Computed values

crystal & symmetry & case & functional & remark & result \\
\hline
fluorite cerium dioxide & - & Gd_Ce defect & G₀W₀@r2SCAN + r2SCAN relaxation energies & r2SCAN misplaces the host's 4f levels; the host's gap may be too narrow; the carriers probably lie mostly on the host's atoms; not converged with the cell's size; not checked against measurements & transition level above valence band (+2/+1) 0.47 eV \\
amorphous phase of In-Ga-Zn-O with 1:1:2 cation stoichiometry & - & Zn atom (neighbours O at 1.95, 2.00 and 2.00 Å; H at 1.68 Å; nearest metal In at 3.03 Å; 1.68 Å from the defect) at an O vacancy holding two H (charge 0; as two H on metals; the missing O was bonded to 2 In and 2 Zn; nearest metals Zn at 1.8 Å, In at 2.2 Å, In at 2.4 Å, Zn at 2.6 Å and Ga at 3.3 Å) & HSE06 on r2SCAN geometries & such values missed their lab check; a learned potential made the glass & quadrupole coupling C_Q of ⁶⁷Zn 20.6 MHz; field-gradient asymmetry η 0.59 \\
clean Ge(100)-p(2×2) surface with asymmetric dimers & - & adsorbed product of the step ZnEt* → Zn* + Et* (earlier: ZnEt2 dissociates at its bond to Et), θ = 0.78 nm⁻² & r2SCAN on r2SCAN+rVV10 geometries & the product may have lower forms & shift of the vacuum level by the adsorbate (relative to the adsorbate-free surface) -0.52 eV \\
decomposition of NiCl2* to NiCl* + Cl* over Ni/Si-terminated NiSi(111) in the presence of preadsorbed atomic iodine (5.2 atoms/nm²) & - & supercell area of 1.16 nm² & optB88-vdW//rev-vdW-DF2 & the same calculation in rev-vdW-DF2 missed its lab check on clean surfaces' barriers; the layer rearranges into a higher form than its reference, and a lower one may exist; the barrier may be too high, as the path starts above the reactants' lowest state; the saddle has no imaginary mode on a rigid slab; the saddle is mainly another motion than the bond's breaking & reverse activation barrier from the separately adsorbed products 1.05 eV \\
SiFN(CH3)2* → SiN(CH3)2* + F* on Co/Si-terminated CoSi2(110) & - & - & rev-vdW-DF2 & this method missed its lab check; the surface itself rearranges & activation barrier from the adsorbed reactant 0.76 eV \\
aqueous cleavage of the Si-O bond of Si-OH at a corner of the cage Si4O6, whose other corners bear H (a cluster model of SiO2) by water & - & associative mechanism, in pure water, 3 extra water molecules treated explicitly & PBE0-D3(BJ)/SMD//B3LYP-D4 & this method missed its lab check & Gibbs energy of the product complex relative to the separated reactants (25 °C) 9.8 kJ/mol \\
zincblende silicon carbide & - & C_Si-H_i complex, 3C, charge state +1, point group C3v & r2SCAN & - & bond length H-C (the shortest at the defect, 90-site cell, one k-point) 1.089 Å; mean distance from C to 3 C neighbours (for the defect's C, 90-site cell, one k-point) 1.540 Å; net spin moment 0 μB \\
Si0.5Ge0.5(100)-(2×1), with one Cl on each dimer atom & - & etch step (*GeCl)(*Si)2SiCl + HCl(g) → (*GeCl)(*Si)SiCl2 + *SiH (HCl breaking the Si-Si back bond), at the Si that starts bonded to Cl at 2.05, Si at 2.34, Si at 2.36 and Ge at 2.47 Å, whose 2.36 Å bond breaks, 1.22 nm² cell & r2SCAN+rVV10 & one random arrangement of the alloy & length of the new Si-Cl bond in the product 2.05 Å; length of the new Si-H bond in the product 1.49 Å \\
ditungsten carbide & P-31m, trigonal & Sb_W defect & r2SCAN & not checked against measurements & solution energy (against bulk Sb and bulk W) 4.54 eV \\
(100) facet of HfF4 & - & ligand transfer F* + AlCl(CH3)2 → CH3* + AlFCl(CH3), which hands CH3 to a top Hf atom (originally bonded to 6 F; already with 2 CH3 in place of as many F), 1.52 nm² supercell & r2SCAN+rVV10 & this method missed its lab check on barriers; a lower path may exist; other bonds change too; the barrier may be largely the molecule's release from another site; the product has a lower form & overall barrier (largest rise from any state to a later one, desorption included) 3.25 eV \\
ruthenium monosilicide & Pm-3m, cubic & vacancy-assisted La migration, Ru-site substitutional–vacancy pair, vacancy also on the Ru site & PBEsol on r2SCAN geometries & the same calculation in r2SCAN missed its lab check; an upper bound & activation energy of diffusion at a fixed vacancy concentration 2.41 eV \\
step with initial state cyclo[C(O)CCCHCHCH]* and final state CCCHCHCHCO* on Ir (100) & - & - & optB88-vdW//rev-vdW-DF2 & not checked against measurements & reaction energy (each species adsorbed separately) -0.56 eV \\
reaction Cu(hfac)2(g) + 4 Al(CH3)3(g) → CuAl2(s) + 2 Al(hfac)(CH3)2(g) + 8/3 CH3CCH(g) + 20/3 H2(g) & - & hfac: hexafluoroacetylacetonate & r2SCAN+rVV10//rev-vdW-DF2 & this method missed its lab check, putting depositions too far uphill & electronic reaction energy 2.98 eV; reaction free energy with each gas at 1 bar (200 °C) -1.11 eV; reaction free energy with each gas at 1 bar (300 °C) -1.74 eV; reaction free energy with each gas at 1 bar (400 °C) -2.39 eV \\
surface of amorphous HfO2, initially bare, where 0.8 O per nm² are each replaced by 2 Br & - & recoil ejection of Hf from the surface, outward kick perpendicular to the surface on the Hf atom (5 Hf-O plus 1 Hf-Br surface bonds, 1.65 Å below the top atom), 1.19 nm² supercell at 0 K & r2SCAN molecular dynamics & not checked against measurements; it probably comes clear as an ion, and the cost of making it neutral is counted; it passes close to another atom; a learned potential made the glass; from the kinematics of one elastic head-on hit from behind, so not a sputtering threshold & minimum He ion energy to give the threshold recoil 218 eV; minimum Ne ion energy to give the threshold recoil 51.3 eV; minimum Ar ion energy to give the threshold recoil 31.3 eV; minimum Kr ion energy to give the threshold recoil 21.5 eV; minimum Xe ion energy to give the threshold recoil 19.2 eV; minimum electron energy to give the threshold recoil 837 keV \\
amorphous ternary oxide containing indium and gallium in a mole ratio of 2 to 1 & - & O atom (bonded to 2 In and 1 Ga; 2.66 Å from the defect) at an O vacancy holding two H (charge +2; as one H on metal and a hydroxyl; the missing O was bonded to 2 In and 2 Ga; nearest metals Ga at 1.9 Å, In at 2.2 Å, In at 2.3 Å, Ga at 3.3 Å and Ga at 3.5 Å) & r2SCAN & such values missed their lab check; a learned potential made the glass & quadrupole coupling C_Q of ¹⁷O 5.45 MHz; field-gradient asymmetry η 0.10 \\
OH⁻-induced Si–Si cleavage of Si(OH)3-SiH2SiH3 in water (cluster model for Si) & - & 3 additional explicit H₂O, etchant at 1 mol L⁻¹, associative reaction path & r2SCAN-D4/SMD//B3LYP-D4 & this method missed its lab check & Gibbs energy barrier at 25 °C (largest rise from the reactants or any minimum reached first) 50.5 kJ/mol; log10 of the Eyring rate per bond in s⁻¹ (25 °C, 1 mol/L of etchant) 3.9 \\
wurtzite aluminum nitride & P63mc, hexagonal & Hf_Al-Zn_Al complex, most favourable atomic arrangement for each defect charge & DD-r2SCAN & not checked against measurements & relaxation volume (charge -1, Fermi level at the valence band top) 13.1 Å³; relaxation volume (charge -1, Fermi level at the conduction band bottom) 6.1 Å³; slope of the formation energy with tensile biaxial strain in the (001) plane (charge -1, Fermi level at the valence band top) -414 meV/%; slope of the formation energy with tensile strain under uniaxial stress along [100] (charge -1, Fermi level at the valence band top, minimum over orientations) -148 meV/%; slope of the formation energy with tensile strain under uniaxial stress along [100] (charge -1, Fermi level at the valence band top, maximum over orientations) -146 meV/% \\
nickel monoaluminide & Pm-3m, cubic & (110)[001] shear superimposed on a constant hydrostatic tensile stress of 2 GPa, other stress components relaxed, stress and strain relative to the hydrostatic state & r2SCAN & - & strain enthalpy (at 1.4% shear strain) 0.9 meV/atom; strain enthalpy (at 3.5% shear strain) 5.7 meV/atom; strain enthalpy (at 7% shear strain) 22.8 meV/atom; strain enthalpy (at 10.5% shear strain) 50.4 meV/atom; strain enthalpy (at 14% shear strain) 86.3 meV/atom; strain enthalpy (at 17.5% shear strain) 128.4 meV/atom \\
gaseous Ti(N(CH3)2)2(SiClF2)Cl & - & - & ωB97X-D3(BJ) & - & dipole moment 5.23 D \\
O diffusion along the coincidence interface of Rh(111) with Al-terminated α-Al2O3(0001) & - & matched at 3:1 surface cells, rotated by 30°, Al2O3 strained by -2.2% and -2.2% & PBEsol & the same calculation in r2SCAN missed its lab check; an idealized interface; some host atoms leave their sites in the lowest form; the cell's two interfaces act on each other across the thin layer & energy of the interstitial O above the most stable state of O there 0.00 eV \\
a bilayer of GaSe-type Ga2SSe (Se-Ga-Ga-S from the bottom) on HfS2 midway between AbC AccA and AbC BaaB stacking & - & sites lettered from the bottom, anions in capitals, strained to a common lattice & r2SCAN+rVV10 & not checked against measurements & energy relative to AbC AccA stacking 18.14 meV per unit cell; interlayer spacing between the facing atomic planes 3.299 Å; electrostatic potential step (vacuum above minus below) -180.7 mV \\
beta-silicon nitride & - & B_Si-C_N complex, N site type: 3 × Si at mean 1.73 Å, spin polarization 0 μB at q = +2 and 1 μB at q = +1 & DD-r2SCAN & such values missed their lab check & relaxation energy (charge +2, from the geometry of charge +1) 1.05 eV; Huang Rhys factor (charge +2, from the geometry of charge +1) 27; effective phonon energy (charge +2, along the +2/+1 configuration coordinate) 33 meV; relaxation energy (charge +1, from the geometry of charge +2) 2.20 eV; Huang Rhys factor (charge +1, from the geometry of charge +2) 37; effective phonon energy (charge +1, along the +2/+1 configuration coordinate) 57 meV \\
MgZnO2 (Pmc21) with Zr on 12.5% of the Zn sites (2.6×10²¹ cm⁻³) & - & ordered alloy, periodic array of neutral dopants, at the undoped r2SCAN lattice & r2SCAN & not checked against measurements; the host is distorted throughout the cell & mean linear lattice strain if the cell were freed 0.895 %; lattice strain along a if the cell were freed 0.782 %; lattice strain along b if the cell were freed 0.591 %; lattice strain along c if the cell were freed 1.313 %; linear lattice strain per dopant density 3.38 Å³; computed change in the band gap from the dopants' lattice strain alone -0.091 eV \\
O-site vacancy in the amorphous phase of SnO2 & - & 15-site average, 3 Sn around the O site, Fermi level at the CBM, chemical potential from ½O2 & HSE06 & a learned potential made the glass; not checked against measurements & formation energy (charge +2) 1.70 eV \\
gaseous As(NH2)(OtBu)2 & - & name: aminobis(tert-butoxy)arsine & binary-encounter-Bethe (BEB) theory on Hartree-Fock orbitals with an ωB97M-V threshold & not checked against measurements & electron energy at the peak of the ionization cross section 79 eV \\
non-crystalline La2Si2O7 & - & reaction Si-O + HF → Si-F + H-O of one molecule with one Si-O bond, attack on the Si of one SiO4 unit, at a 1.64 Å bond selected for a low-lying product, leaving O shared by 1 Si and 2 La at 96° and 108° to that bond & PBE0-D3(BJ) on r2SCAN+rVV10 geometries & a learned potential made the glass; the highest of 2 saddles; a higher saddle may lie on the way & computed gap of the cell at Γ (at the transition state) 6.65 eV \\
vapor-phase HfCl3(NSi2H6) splitting into neutral HfCl3 and NSi2H6 fragments & - & - & CCSD(T)//ωB97X-D3(BJ) & not checked against measurements & bond dissociation energy at 0 K 5.08 eV \\
gas-phase ligand exchange between Pt(CH2CHCH2)2 and GeH4 to form PtH(CH2CHCH2) and GeH3CH2CHCH2 & - & - & r2SCAN-D4//ωB97X-D3(BJ) & not checked against measurements & reaction enthalpy at 298 K 123.4 kJ/mol \\
Al3Ni2 & P-3m1, trigonal & freestanding [10-10]-oriented nanowire, 0.47 nm in diameter,, modeled as a periodic Al5Ni4 cell of 9 atoms & PBEsol on rescaled r2SCAN geometries & this method missed its lab check on elements' work functions; partly reconstructed from the ideal cut & work function 4.21 eV \\
bare TiN(100) & - & F atom (bonded to Ta) of intact adsorbed TaF5, coverage 0.86 per nm² & r2SCAN on r2SCAN+rVV10 geometries & - & Bader charge of F (ground state) -0.66 e; Bader charge of F (with the core hole, counting its charge) 0.02 e; adsorbate's gain of Bader electrons with the core hole (which overstates the charge transfer) 0.81 \\
amorphous Al2O3 surface at a coverage of 7.2 F atoms per nm² & - & surface Al atom (bonded to 2 F and O, and to F of the adsorbate; level with the adsorbate-free surface's top heavy atom) beside reacted CF2 (split into CF (on Al and O) and F (on Al)), θ = 0.90 nm⁻² & r2SCAN+rVV10 & one small patch, and a learned potential made the glass; the surface is metastable, as it has a lower form; other products may be lower & shortest bond length Al-F 1.64 Å; longest bond length Al-F 1.80 Å; bond length Al-O 1.76 Å; bond length Al-F (to the adsorbate) 1.66 Å \\
Si/Ce co-substituted Pca2₁ Hf0.5Zr0.5O2 (Si on 6.25% of cation sites, Ce on 6.25% of cation sites) & - & σ = 0, single SQS configuration, Hf14Zr14Si2Ce2O64 & LDA & not checked against measurements & Hill bulk modulus 198 GPa; Hill shear modulus 88 GPa \\